decomposition of surface-bound MoO₂Cl₂ to surface-bound MoOCl₂ and O on Mo(110) with 3.6 coadsorbed CH₃ per nm², slab cell with a surface area of 1.12 nm² | RPBE//rev-vdW-DF2 | E_a from the adsorbed reactant: 0.02 eV
reaction Ni(cyclo[CCHCHCHCH])(CH2CHCH2)* → Ni(CH2CHCH2)* + cyclo[CCHCHCHCH]* on Ni/Si-terminated NiSi(010) (axes b < a < c) | optB88-vdW//rev-vdW-DF2 (remark: the same calculation in rev-vdW-DF2 missed its lab check; an adsorbate's ring lies on the surface, and has nearly left its metal) | E_a from the adsorbed reactant: 0.32 eV
reaction O2* → 2 O* on Si-terminated Mo3Si(110) precovered with 17.0 O per nm², slab cell with a surface area of 1.35 nm² | optB88-vdW//rev-vdW-DF2 (remark: the same calculation in rev-vdW-DF2 missed its lab check on clean surfaces' barriers; the surface itself rearranges; the layer rearranges into a lower form than its reference; an adsorbed state may be short-lived; it may split as it lands; the layer has a lower arrangement that the search missed; counts from the reactant's rearranged layer; the search may have missed a lower arrangement of the layer; may include a further rebuilding of the surface) | E_a from the adsorbed reactant: 0.47 eV
NH₃* → NH₂* + H* on Cp-precovered Ir(111) (1.9 Cp/nm²), slab cell with a surface area of 1.61 nm² | r²SCAN+rVV10//rev-vdW-DF2 (remark: the same calculation in rev-vdW-DF2 missed its lab check on clean surfaces' barriers; the layer has a lower arrangement that the search missed) | E_a from the adsorbed reactant: 1.24 eV
reaction Ni(iPr-amd)2* → Ni(iPr-amd)* + iPr-amd* on Al/Ni-terminated NiAl(110), iPr-amd: N,N'-diisopropylacetamidinate | optB88-vdW//rev-vdW-DF2 (remark: the same calculation in rev-vdW-DF2 missed its lab check) | E_a from the adsorbed reactant: 0.19 eV | E_a,app (from the gas-phase reactant): -2.18 eV
Ru(CO)₅* dissociation to Ru(CO)₄* and CO* on Al-precovered, Al-terminated RuAl(100) (14.9 added atoms/nm²), slab cell with a surface area of 1.61 nm² | r²SCAN+rVV10//rev-vdW-DF2 (remark: the same calculation in rev-vdW-DF2 missed its lab check on clean surfaces' barriers; an adsorbed state may be short-lived; the surface itself rearranges; the layer is metastable; further bonds break past the saddle) | E_a from the adsorbed reactant: 0.21 eV
decomposition of surface-bound CH₃CH₂OH to surface-bound CH₃CHOH and H on Ru(0001) with 2.9 coadsorbed CH₂CHCH₂ per nm², slab cell with a surface area of 1.02 nm² | rev-vdW-DF2 (remark: this method missed its lab check on clean surfaces' barriers) | E_a from the adsorbed reactant: 0.85 eV | transition-state energy relative to the separately adsorbed products: 1.06 eV
AlH₃I* dissociation to AlH₂I* + H* on the (110) face of Al-terminated D0₂₃ (ZrAl3-type) ZrAl₃ | optB88-vdW//rev-vdW-DF2 (remark: the same calculation in rev-vdW-DF2 missed its lab check) | E_a from the adsorbed reactant: 0.09 eV
surface reaction SiBr₃CH₃_ads → SiBr₂CH₃_ads + Br_ads on tetragonal MoSi₂(110) terminated by both Mo and Si atoms | RPBE//rev-vdW-DF2 (remark: further bonds break past the saddle) | E_a from the adsorbed reactant: 0.40 eV | E_a,app (from the gas-phase reactant): -0.33 eV
CH₃CH(CH₃)OH(ad) → CH₃C(CH₃)OH(ad) + H(ad) on EtCp/Rh(111) (EtCp precoverage 1.9 × 10¹⁴ cm⁻²), slab cell with a surface area of 1.57 nm² | RPBE//rev-vdW-DF2 | E_a from the adsorbed reactant: 0.93 eV
CHCHNH₂* → CHCHNH* + H* on Co/Si-terminated CoSi₂(110) | RPBE//rev-vdW-DF2 | E_a from the adsorbed reactant: 0.86 eV
reaction Ti(N(CH3)2)3(Cp)* → Ti(N(CH3)2)3* + (Cp)* on Si-terminated C54-TiSi2(111) precovered with 3.3 N(CH3)2 per nm², slab cell with a surface area of 1.82 nm² | r²SCAN+rVV10//rev-vdW-DF2 (remark: the same calculation in rev-vdW-DF2 missed its lab check on clean surfaces' barriers) | E_a from the adsorbed reactant: 2.44 eV | E_a,app (from the gas-phase reactant): 1.68 eV